Simulation summary

DFT (r2SCAN) gives an N dangling bond bonded to three Ga, close to the interface of Si₃N₄ on polar GaN faces (1.0 Å into the GaN from interface 2, the N face, (000-1), of GaN against Si3N4, total charge 0, reaction: among the atoms of N• + H2, a step that breaks N-Si and forms N-H and Si-N) (remark: one path at one site in one model; a more direct path may be much lower; not checked against measurements) an energy of the transition state relative to the neutral dangling bond alone and H2 in the gas of 0.74 eV.
hybrid DFT (HSE06) gives the •Ga≡N3 defect near the SiO₂/GaN(1-100) interface (0.7 Å into the GaN from interface 2, total charge 0, reaction: Ga• + H2 → Ga-H + H) (remark: one path at one site in one model; a doubtful saddle; no saddle lies above both ends; not checked against measurements) an energy of the transition state relative to the neutral dangling bond alone and H2 in the gas of 1.34 eV.
r²SCAN+rVV10 predicts that an N dangling bond (backed by two Si) near the interface of Si3N4 on the polar faces of Al0.25Ga0.75N (3.3 Å into the amorphous Si3N4 from interface 2, the N face, (000-1), of Al0.25Ga0.75N against Si3N4, total charge 0, reaction: N• + H2 → N-H + H) (remark: one path at one site in one model; the released atom ends up bonded, not free; more than one step, with one saddle converged; not checked against measurements) has an energy of the transition state relative to the neutral dangling bond alone and H2 in the gas of 0.85 eV.
hybrid DFT (HSE06) gives a Si dangling bond (backed by three Si, a centre of the Pb family) near the interface of Si(001)/Si₄O₅N₂ interface (0.9 Å into the Si from interface 1, total charge 0, reaction: Si• + H2 → Si-H + H) (remark: one path at one site in one model; the released atom ends up bonded, not free; this method missed its lab check) an energy of the transition state relative to the neutral dangling bond alone and H2 in the gas of 0.97 eV, an energy of the final state relative to the neutral dangling bond alone and H2 in the gas of 0.62 eV and a reaction energy from separated reactants to separated products of 1.34 eV.
hybrid DFT (HSE06) gives an N dangling bond bonded to two Si, close to the interface of Si₃N₄ on (001) Si (4.3 Å into the amorphous Si3N4 from interface 2, total charge 0, reaction: N• + H2 → N-H + H) (remark: one path at one site in one model; not checked against measurements) an energy of the transition state relative to the neutral dangling bond alone and H2 in the gas of 0.55 eV, an energy of the final state relative to the neutral dangling bond alone and H2 in the gas of -0.20 eV and a reaction energy from separated reactants to separated products of -0.45 eV.
LC-ωPBE predicts that a Si dangling bond with two C back-bonds and one N back-bond near the nitridated SiO₂/4H-SiC(11-20) interface (0.6 Å into the 4H-SiC from interface 2, total charge 0, reaction: Si• + H2 → Si-H + H) (remark: one path at one site in one model; a doubtful saddle; no saddle lies above both ends; the same calculation in HSE06 missed its lab check) has an energy of the transition state relative to the neutral dangling bond alone and H2 in the gas of 0.87 eV.
RPBE predicts that a near-interface Si dangling bond backed by three O, SiO₂ on Si(110) (4.3 Å into the amorphous SiO2 from interface 2, total charge 0, reaction: Si• + H2 → Si-H + H) (remark: one path at one site in one model; no saddle lies above both ends; the same calculation in HSE06 missed its lab check) has an energy of the transition state relative to the neutral dangling bond alone and H2 in the gas of 0.93 eV.
hybrid DFT (HSE06) gives a Si dangling bond (backed by two Ge and one Si) near the interface of HfO2/SiO2 on Si0.75Ge0.25(001) strained to Si (0.6 Å into the Si0.75Ge0.25 from interface 4, the lower (001) face of Si0.75Ge0.25 against SiO2, total charge 0, reaction: Si• + H2 → Si-H + H) (remark: one path at one site in one model; the released atom ends up bonded, not free; an end point may not be fully relaxed; more than one step, with one saddle converged; this method missed its lab check) an energy of the transition state relative to the neutral dangling bond alone and H2 in the gas of 1.36 eV.
LC-ωPBE gives an N dangling bond (backed by two Si) near the interface of Si2N2O on Si(001) (4.6 Å into the amorphous Si2N2O from interface 1, total charge 0, reaction: N• + H2 → N-H + H) (remark: one path at one site in one model; not checked against measurements) an energy of the transition state relative to the neutral dangling bond alone and H2 in the gas of 0.74 eV, an energy of the final state relative to the neutral dangling bond alone and H2 in the gas of 0.02 eV and a reaction energy from separated reactants to separated products of -0.21 eV.
LC-ωPBE gives a Si dangling bond (backed by two Si and one O) near the interface of HfO2/nitrided SiO2 on Si(001) (0.4 Å into the Si from interface 4, the lower (001) face of Si against SiO2, total charge 0, reaction: Si• + H2 → Si-H + H) (remark: one path at one site in one model; the released atom ends up bonded, not free; more than one step, with one saddle converged; the same calculation in HSE06 missed its lab check) an energy of the transition state relative to the neutral dangling bond alone and H2 in the gas of 0.95 eV.
LC-ωPBE gives a threefold-coordinated Si atom with one dangling bond and three C neighbours, near the interface between Al₂O₃ and 4H-SiC(0001) (0.9 Å into the 4H-SiC from interface 1, the Si face, (0001), of 4H-SiC against Al2O3, total charge 0, reaction: Si• + H2 → Si-H + H) (remark: one path at one site in one model; a doubtful saddle; no saddle lies above both ends; the same calculation in HSE06 missed its lab check) an energy of the transition state relative to the neutral dangling bond alone and H2 in the gas of 1.12 eV.
HISS predicts that an unsaturated bond on a Ge atom bonded to three other Ge atoms, close to the interface of GeO₂ on Ge(001) (1.5 Å into the Ge from interface 2, total charge 0, reaction: Ge• + H2 → Ge-H + H) (remark: one path at one site in one model; the released atom ends up bonded, not free; more than one step, with one saddle converged; not checked against measurements) has an energy of the transition state relative to the neutral dangling bond alone and H2 in the gas of 1.80 eV.
r²SCAN+rVV10 gives the nitrogen dangling bond backed by one aluminum and two gallium atoms in the vicinity of the Al₂O₃/Al₀.₂₅Ga₀.₇₅N(0001) interface (1.1 Å into the Al0.25Ga0.75N from interface 2, the N face, (000-1), of Al0.25Ga0.75N against Al2O3, total charge 0, reaction: N• + H2 → N-H + H) (remark: one path at one site in one model; a doubtful saddle; no saddle lies above both ends; not checked against measurements) an energy of the transition state relative to the neutral dangling bond alone and H2 in the gas of 0.67 eV.
DFT (r2SCAN) predicts that a Ge dangling bond backed by two Si and one Ge near the interface of SiO₂ on relaxed Si₀.₅Ge₀.₅(001) (0.5 Å into the Si0.5Ge0.5 from interface 2, total charge 0, reaction: Ge• + H2 → Ge-H + H) (remark: one path at one site in one model; the released atom ends up bonded, not free; the same calculation in HSE06 missed its lab check) has an energy of the transition state relative to the neutral dangling bond alone and H2 in the gas of 0.93 eV, an energy of the final state relative to the neutral dangling bond alone and H2 in the gas of 0.01 eV and a reaction energy from separated reactants to separated products of 1.35 eV.
RPBE predicts that a near-interface N dangling bond back-bonded to two Ga and one Al for SiO₂ on polar Al₀.₂₅Ga₀.₇₅N faces (0.8 Å into the Al0.25Ga0.75N from interface 2, the N face, (000-1), of Al0.25Ga0.75N against SiO2, total charge 0, reaction: N• + H2 → N-H + H) (remark: one path at one site in one model; not checked against measurements) has an energy of the transition state relative to the neutral dangling bond alone and H2 in the gas of 0.93 eV, an energy of the final state relative to the neutral dangling bond alone and H2 in the gas of 0.32 eV and a reaction energy from separated reactants to separated products of -0.11 eV.
HISS predicts that Ge_2O≡Ge dangling bond near the Ge(001)/Al₂O₃ interface (0.3 Å into the Ge from interface 2, the lower (001) face of Ge against Al2O3, total charge 0, reaction: Ge• + H2 → Ge-H + H) (remark: one path at one site in one model; the released atom ends up bonded, not free; an end point may not be fully relaxed; more than one step, with one saddle converged; not checked against measurements) has an energy of the transition state relative to the neutral dangling bond alone and H2 in the gas of 1.29 eV.